First-principles data

## SeICl (P1)
r2SCANh results
calculated electronic band gap: 1.72 eV